Crystal; System; Functional; Remark; Result
Ge(110) surface with all other surface sites capped by H; reaction Ge2H6(g) → Ge2H5* + H* (dissociative adsorption) at two bonded surface atoms (bare Ge and bare Ge), 1.36 nm² simulation cell; HSE06-D3(BJ)//r²SCAN+rVV10 with a ωB97M-V cluster correction; r2SCAN+rVV10 missed its lab check on barriers; "activation energy from the adsorbed state 0.86 eV; TS energy vs. separated reactants 0.33 eV; reverse reaction barrier 2.30 eV; energetic span of the reaction path (largest rise from any state to a later one) 0.86 eV"
fluorinated β-Ga2O3(010) with 11.6×10¹⁴ F/cm²; ligand transfer F* + AlH(CH3)2 → H* + AlF(CH3)2, which hands H to a top Ga atom (originally bonded to 3 F and 2 O), in-plane supercell area: 1.37 nm2; HSE06-D3(BJ)//r²SCAN+rVV10; "r2SCAN+rVV10 missed its lab check on barriers; a lower path may exist; the surface is metastable, as it has a lower form"; "activation energy from the adsorbed state 0.47 eV; E_TS relative to the separated reactants -2.29 eV; E_a,rev (from the adsorbed products) 0.14 eV; overall barrier including desorption (largest rise from any state to a later one) 1.46 eV"
clean TiN (100) facet; reaction SiMe3(NMe2) → SiMe3* + NMe2* (SiMe3(NMe2) = (dimethylamino)trimethylsilane), 1.16 nm² periodic slab model; r²SCAN+rVV10; this method missed its lab check on barriers; "activation barrier from the adsorbed state 1.25 eV; apparent activation energy relative to the separated reactants 0.04 eV"
SiO2(101) surface (α-cristobalite) bearing 4.9 OH/nm² as single silanols; "reaction O-AlCl2* + NH3 → O-AlCl(NH2)* + HCl (co-reactant's ligand exchange; following O-H* + AlCl3 → O-AlCl2* + HCl; the grafted Al is bonded to one O and one OH of the surface), 1.63 nm² simulation cell"; r²SCAN+rVV10; "this method missed its lab check on barriers; a higher saddle may lie on the way; no saddle was found"; activation energy from the adsorbed state 1.70 eV
β-Si3N4(0001) with F and NH coverages of 6.0 and 6.0 nm⁻²; etch step (*N)2(*NH)SiF + HF(g) + H2O(g) → (*N)2SiF2···*NH2 + H2O(g) (HF adding across the Si-N back bond (to *NH), with H2O as the proton's relay), lateral cell size: 1.50 nm²; RPBE//r²SCAN+rVV10; r2SCAN+rVV10 missed its lab check on barriers; "activation energy from the adsorbed state 1.93 eV; E_TS (relative to separated reactants) 1.59 eV; reverse barrier height measured from the adsorbed product state 0.62 eV"
Si(110) surface with all other surface sites capped by H; reaction GeH4(g) → GeH3* + H* (dissociative adsorption) at two bonded surface atoms (bare Si and bare Si), 1.25 nm² simulation cell; HSE06-D3(BJ)//r²SCAN+rVV10; r2SCAN+rVV10 missed its lab check on barriers; "activation energy from the adsorbed state 0.44 eV; TS energy vs. separated reactants -0.04 eV; reverse reaction barrier 2.53 eV; energetic span of the reaction path (largest rise from any state to a later one) 0.44 eV"
(100) face of MgO with no preadsorbed species; etch step COF2(g) → COF (on 1 Mg and 1 O) + F (on 2 Mg) (COF2 breaking its C-F bond), lateral cell size: 1.41 nm²; r²SCAN+rVV10; "not checked against measurements; a lower path may exist; the path starts from an adduct; the saddle covers only a later part of the step; the saddle may be that of another motion"; "E_act (measured from the beginning of the reaction pathway) 0.76 eV; E_TS (relative to separated reactants) -0.78 eV"
H-saturated 4H-SiC(0001) with single-bilayer steps; reaction NH2(g) + H* → NH3(g) (abstraction by a radical) at a surface C atom at a step's edge, 2.62 nm² simulation cell; ωB97M-V//r²SCAN+rVV10; r2SCAN+rVV10 missed its lab check on barriers; "activation energy from the adsorbed state 0.51 eV; TS energy vs. separated reactants 0.27 eV; activation energy of the reverse reaction starting from the adsorbed products 0.85 eV; overall energy barrier including desorption (largest rise from any state to a later one) 0.51 eV"
amorphous Al2O3 surface with an OH density of 7.2 nm⁻²; reaction PH3 → PH2* + H*, 1.11 nm² periodic slab model; r²SCAN+rVV10; "this method missed its lab check on barriers; includes a surface proton's move; one patch of a glass that a learned potential made; the slab has a lower form"; activation barrier from the adsorbed state 2.39 eV
bare Si0.75Ge0.25(001)-2×1 surface, epitaxially strained to silicon (−1.0%); "reaction PH3(g) → PH2* + H* (dissociative adsorption; PH2 goes to the Si atom and H to the Ge atom) at the two atoms of one dimer (bare Si and bare Ge), 2.36 nm² simulation cell"; rev-vdW-DF2//r²SCAN+rVV10; "r2SCAN+rVV10 missed its lab check on barriers; one random arrangement of the alloy"; "activation energy from the adsorbed state 0.88 eV; TS energy vs. separated reactants -0.23 eV; reverse reaction barrier 1.35 eV"
monoclinic HfO2(-111) ALD starting surface with 2.3 terminal hydroxyls and 2.3 bridging hydroxyls (OH) per nm²; reaction O-H* + SiMe3Cl → O-SiMe3* + HCl (first ligand exchange), 1.31 nm² simulation cell; rev-vdW-DF2//r²SCAN+rVV10; "r2SCAN+rVV10 missed its lab check on barriers; a lower path may exist; the saddle may be that of another motion"; "activation barrier from an intermediate 1.01 eV; TS energy vs. separated reactants 0.20 eV; ΔE‡_rev (referenced to an intermediate) 1.55 eV; overall energy barrier including desorption (largest rise from any state to a later one) 1.08 eV"
Au(111) with 0.9 Cl/nm² on the terrace; etch step *Au + *Cl → AuCl(g) (the Au is an adatom, and takes Cl from the terrace), in-plane supercell area: 1.16 nm2; r²SCAN+rVV10; "not checked against measurements; a higher saddle may lie on the way"; "activation barrier 0.04 eV; E_a,rev (from the adsorbed products) 0.25 eV; overall barrier including desorption (largest rise from any state to a later one) 2.76 eV"
AlN (10-10) surface, NH2:Al = 1:1 and H:N = 1:1 in the top layer, NH2 on Al and H on N; reaction N-H* + AlBr3 → N-AlBr2* + HBr (first ligand exchange), 0.93 nm² simulation cell; r²SCAN+rVV10; this method missed its lab check on barriers; "activation energy from the adsorbed state 0.53 eV; TS energy vs. separated reactants -1.89 eV; activation energy of the reverse reaction starting from the adsorbed products 0.62 eV; overall energy barrier including desorption (largest rise from any state to a later one) 1.44 eV"
CaMgSi2O6 glass; reaction Si-O + H2O → Si-OH + H-O of one molecule with one Si-O bond, for the bond with the lowest-energy transition state found; PBE0-D3(BJ) on r²SCAN+rVV10 geometries; "barely checked against measurements; a learned potential made the glass; probably about 0.2 eV too low, to judge by coupled cluster on molecules; the search is unsure in glasses with a metal; includes the molecule's move from another atom, where it may react more easily"; energy barrier relative to the most stable pre-reaction complex at the bond 0.43 eV
H12Si108 model of a-Si:H with 10% H; reaction Si-Si + H2O → Si-OH + H-Si of one molecule with one Si-Si bond, at one 2.43 Å bond picked for a low transition state and for a low product, with the attacked Si bonded to 4 Si, and the leaving Si to 4 Si at angles of 62°, 91° and 119° to the bond; r²SCAN on r²SCAN+rVV10 geometries; "barely checked against measurements; a learned potential made the glass; probably about 0.2 eV too low, to judge by coupled cluster on molecules; the highest of 2 saddles"; energy barrier relative to the most stable pre-reaction complex at the bond 0.54 eV
amorphous SiO2 with one OH group to six Si (modelled as Si36O75H6); reaction Si-O + HCl → Si-Cl + H-O of one molecule with one Si-O bond, mean over 3 typical bonds; rev-vdW-DF2 on r²SCAN+rVV10 geometries; "barely checked against measurements; the glass is a bond-switching model; probably about 0.2 eV too low, to judge by coupled cluster on molecules; at some sites the attacked bond doesn't fully break"; energy barrier relative to the most stable pre-reaction complex at the bond 1.80 eV